{"compound": "otherwise H-covered Si(001)-(2×1) with SB steps (rebonded)", "system": "reaction CH3* + H* → CH4(g) (recombinative desorption) at the two atoms of the upper terrace's last dimer (Si-CH3 and Ge-H), 4.73 nm² surface cell", "method": "r²SCAN+rVV10", "remark": "this method missed its lab check on barriers", "activation barrier [eV]": 2.51, "reverse barrier (from the adsorbed products) [eV]": 1.11}
{"compound": "methylated amorphous SiO2 (a model of SiOCH), with 2.8 Si-CH3 and 1.4 OH per nm²", "system": "reaction Ru(tmm)(CO)3 → Ru(tmm)(CO)2* + CO (Ru(tmm)(CO)3 = tricarbonyl(trimethylenemethane)ruthenium) at a full inhibitor layer of (dimethylamino)trimethylsilane (bound by SiMe3(NMe2) + H* → SiC3H9* + C2H7N; 0.7 per nm²), 1.45 nm² cell, gas at 10 Pa", "method": "transition-state theory on HSE06-D3(BJ)//r²SCAN+rVV10", "remark": "not checked against measurements; one patch of a glass that a learned potential made; the slab may have a lower form; with estimated vibrations", "log10 of the net rate per site in s⁻¹, ignoring competing reactions (150 °C)": -16.8, "log10 of the net rate per site in s⁻¹, ignoring competing reactions (250 °C)": -13.7, "log10 of the net rate per site in s⁻¹, ignoring competing reactions (350 °C)": -11.6}
{"compound": "appearance of F⁺ from gaseous IrOF3 under electron impact (co-products: IrOF2 + 2 e⁻)", "method": "ωB97M-V//ωB97X-D3(BJ)", "remark": "not checked against measurements", "thermochemical threshold energy at 0 K [eV]": 20.26}
{"compound": "t-HfO2 (101) slab in vacuum (P42/nmc, 6 cation layers)", "system": "indexed on a 3.6 × 3.6 × 5.2 Å cell, 1×2 cell, bare, doped with 1 Si for Hf per 89 Å² cell, dopants in the second cation layer", "method": "r²SCAN+rVV10", "remark": "this method missed its lab check", "segregation energy from the film's middle (negative if favorable) [eV per Si]": -0.242}
{"compound": "non-crystalline SiC hydrogenated to 42 at.% H (cell formula Si40C44H60)", "system": "one Cl2 molecule, energetically preferred site in one glass model, centered 2.26 Å from the nearest atom of the unperturbed network, closest approach Cl–H at 2.22 Å", "method": "rev-vdW-DF2 on r²SCAN+rVV10 geometries", "remark": "not checked against measurements; the glass is a bond-switching model; for the intact gas, which may also react with the glass", "solution energy (from the free gas, negative if bound) [eV]": 0.42}
{"compound": "gaseous Ta(SH)5", "system": "name: pentakis(sulfanyl)tantalum", "method": "ωB97M-V//ωB97X-D3(BJ)", "remark": "not checked against measurements", "vertical ionization energy [eV]": 9.44, "adiabatic ionization energy [eV]": 8.45, "vertical electron affinity [eV]": 2.28, "adiabatic electron affinity [eV]": 2.70, "anion vertical detachment energy [eV]": 3.00}
{"compound": "gas-phase dissociative electron attachment e⁻ + InMeI → InI + CH3⁻", "method": "ωB97M-V//ωB97X-D3(BJ)", "remark": "not checked against measurements", "thermochemical threshold energy at 0 K [eV]": 0.64}
{"compound": "amorphous HfO2/amorphous InGaZn4O7 heterostructure", "system": "O atom (bonded to 3 Zn at 1.90 to 2.03 Å and 1 Hf at 2.42 Å; 2.6 Å from the defect's centre; 1.2 Å into the amorphous InGaZn4O7 from the interface) at an O vacancy with added NH (charge 0; 1.2 Å into the amorphous InGaZn4O7 from the interface) in a stack", "method": "PBEsol ΔSCF on HSE06 geometries", "remark": "atoms' shifts narrowly missed their lab check; one small model of the interface", "core-level O 1s binding-energy shift (relative to the same atom without the defect) [eV]": -0.03, "initial-state part of the O 1s shift (relative to the same atom without the defect) [eV]": 0.01, "final-state (screening) part of the O 1s shift (relative to the same atom without the defect) [eV]": -0.04}
{"compound": "clean Cu(111) surface", "system": "O atom (in OH; bonded to H, and to 2 Cu of the surface) of reacted H2O2 (split into 2 × OH (on Cu)), surface coverage 1.14 nm⁻²", "method": "PBEsol ΔSCF on r²SCAN+rVV10 geometries", "remark": "not checked against measurements; other products may be lower", "core-level O 1s binding-energy shift (relative to O bonded to H and O in gaseous H2O2, after adding the adsorbate-free surface's work function) [eV]": -5.39}
{"compound": "gaseous MoBr2(CO)3", "system": "name: dibromotricarbonylmolybdenum", "method": "ωB97M-V//ωB97X-D3(BJ)", "remark": "a ground state's spin is unsure", "electronic energy of the triplet relative to the singlet [eV]": -0.08}
{"compound": "a-InGaZnO (In:Ga:Zn = 2:1:1)", "system": "In atom (bonded to 5 O at 2.11 to 2.24 Å) (the lower in coupling of 2 such), quenched structure 2, no defects", "method": "r²SCAN", "remark": "such values missed their lab check, which had only other elements; a learned potential made the glass", "quadrupole coupling C_Q of ¹¹⁵In [MHz]": -168, "field-gradient asymmetry η": 0.78}
{"compound": "amorphous In-Ga-Zn oxide (In:Ga:Zn = 10:1:1)", "system": "O atom (bonded to 4 In at 2.19 to 2.36 Å), defect-free, quenched sample 3", "method": "LAK on r²SCAN geometries", "remark": "such values missed their lab check; a learned potential made the glass", "quadrupole coupling C_Q of ¹⁷O [MHz]": -1.31}
{"compound": "gas-phase ion-pair formation e⁻ + Mo(NtBu)H2 → MoH2⁻ + NtBu⁺ (rearranged) + e⁻", "method": "ωB97M-V//ωB97X-D3(BJ)", "remark": "not checked against measurements; unsure, as CCSD(T) disagrees", "thermochemical threshold energy at 0 K [eV]": 9.37}
{"compound": "(2×2)-O_hcp/Ru(0001) at θ_O = 0.25", "system": "C atom (bonded to H, 2 C and Co, and to Ru of the surface) of intact adsorbed CoCp2, surface coverage 0.99 nm⁻²", "method": "r²SCAN ΔSCF on r²SCAN+rVV10 geometries", "remark": "not checked against measurements", "core-level C 1s binding-energy shift (relative to C bonded to 4 H in gaseous CH4, after adding the adsorbate-free surface's work function) [eV]": -0.69, "initial-state part of the C 1s shift (relative to C bonded to 4 H in gaseous CH4, after adding the adsorbate-free surface's work function) [eV]": 3.79, "final-state (screening) part of the C 1s shift (relative to C bonded to 4 H in gaseous CH4, after adding the adsorbate-free surface's work function) [eV]": -4.48}
{"compound": "gallium–tungsten neutral-atom pair in isolation", "system": "head-on impact, CM-frame energies, lowest electronic state obtained", "method": "scalar-relativistic LDA", "remark": "not checked against measurements", "distance of closest approach (at 300 eV) [Å]": 0.879, "distance of closest approach (at 1000 eV) [Å]": 0.659, "distance of closest approach (at 3000 eV) [Å]": 0.4846}
{"compound": "diamond cubic Si", "space_group": "Fd-3m", "system": "interstitial C next to interstitial H, charge 0, spin 1/2, about C1 symmetry, nucleus: Si with 1 C at 1.91 Å and 3 Si at 2.32 to 2.44 Å, 2.77 Å from the atom with the most spin", "method": "DD-PBE0 on HSE06 geometries", "net spin on the atom (in its Voronoi cell) [electrons]": 0.022}
{"compound": "monoclinic HfO2", "space_group": "P21/c, no. 14", "system": "F_O-Al_Hf pair, charge +1, spin 1/2, on the O site with 3 Hf at a mean 2.08 Å, about C1 symmetry, nucleus: F with 2 Hf at 2.21 Å and 1 Al at 2.35 Å, part of the defect, 2.63 Å from the atom with the most spin", "method": "PBEsol on HSE06 geometries", "remark": "a lower, rearranged state exists", "net spin on the atom (in its Voronoi cell) [electrons]": 0.003}
{"compound": "fluorinated rutile TiO2(110) with terminal and bridging F coverages of 5.2 and 5.2 nm⁻²", "system": "surface O atom (bonded to 3 Ti; 1.9 Å below the surface's top heavy atom; one of 12 alike)", "method": "HSE06 ΔSCF on r²SCAN+rVV10 geometries", "remark": "its lab check passed, but had no case like this; one of several forms of this termination; the surface is metastable, as it has a lower form", "core-level O 1s binding energy (from the vacuum level, calibrated to one measured line) [eV]": 537.63, "core-level O 1s binding-energy shift (relative to the substrate's own line) [eV]": 0.40}
{"compound": "gas-phase reaction SnH(NMe2)3 → Sn(NMe2)3 + H", "method": "a collision-limit estimate on r²SCAN-D4//PBE0-D3(BJ)", "remark": "not checked against measurements", "log10 of an upper bound on the high-pressure rate constant in s⁻¹ (200 °C)": -10.8, "log10 of an upper bound on the high-pressure rate constant in s⁻¹ (300 °C)": -6.0, "log10 of an upper bound on the high-pressure rate constant in s⁻¹ (400 °C)": -2.6}
{"compound": "a-In-Zn-O (cation ratio In:Zn = 1:5)", "system": "Zn atom (with a share of the trapped electrons; neighbours O at 2.01, 2.05 and 2.21 Å; nearest metal Zn at 2.68 Å; 2.54 Å from the defect) at interstitial H (charge -1; as a hydroxyl; nearest metals In at 2.3 Å, Zn at 2.4 Å, Zn at 2.5 Å, Zn at 2.5 Å and Zn at 2.6 Å)", "method": "r²SCAN", "remark": "such values missed their lab check; a learned potential made the glass; metals trap two of the electrons, and in HSE06 such forms are almost never as stable as charge +1", "quadrupole coupling C_Q of ⁶⁷Zn [MHz]": 20.3, "field-gradient asymmetry η": 0.23}
{"compound": "amorphous MoO3 with 4.1 OH/nm² (model of the native oxide on Mo)", "system": "tricarbonyl(trimethylenemethane)ruthenium adsorbed on a full inhibitor layer of (dimethylamino)trimethylsilane (bound by SiMe3(NMe2) + H* → SiC3H9* + C2H7N; 2.7 per nm²), less one molecule per cell,, supercell area 1.46 nm², p_gas = 10 Pa", "method": "transition-state theory on HSE06-D3(BJ)//r²SCAN+rVV10", "remark": "not checked against measurements; a structure isn't fully relaxed; one patch of a glass that a learned potential made; with estimated vibrations", "log10 of the equilibrium fractional coverage by the intact molecule, ignoring reactions (250 °C)": -6.9}
{"compound": "potassium–strontium neutral-atom pair in isolation", "system": "stationary K atom bombarded by Sr at the stated lab energy, classical treatment, repulsive wall only, lowest state found", "method": "scalar-relativistic r²SCAN", "remark": "not checked against measurements", "nuclear stopping cross section (at 324 eV) [eV Å²]": 626, "nuclear stopping cross section (at 972 eV) [eV Å²]": 1070, "nuclear stopping cross section (at 3241 eV) [eV Å²]": 1710, "nuclear stopping cross section (at 9723 eV) [eV Å²]": 2450}
{"compound": "TiSi(210) surface reaction SiH3Br* → SiH3* + Br* (Si-terminated slab, cell edges b < c < a)", "method": "optB88-vdW//rev-vdW-DF2", "remark": "the same calculation in rev-vdW-DF2 missed its lab check; it probably has a faster way to split", "activation barrier from the adsorbed reactant [eV]": 0.01, "energy of the transition state relative to the gas-phase reactant [eV]": -1.49}
{"compound": "t-HfO2 (space group P42/nmc) with uncompensated vacancies on 3.12% of the O sublattice", "system": "Hf32O62 cell, energetically most favorable orientation of this phase when held to the polar phase's (111) plane at +2% equibiaxial strain", "method": "r²SCAN+rVV10", "remark": "the tetragonal cell is distorted, and is tetragonal only on average", "volume per cation site [Å³]": 33.35, "mean in-plane stress (positive if tensile) [GPa]": 2.0}